According to r2SCAN+D3(BJ)-ATM, Hᵢ⁰ in ordered Ta₇W₀.₅Mo₀.₅ (P4/mmm) (32-atom supercell, referenced to the pure elements) (remark: doubtful: it includes the strain energy of another functional's geometry) has an E_form of -0.47 eV.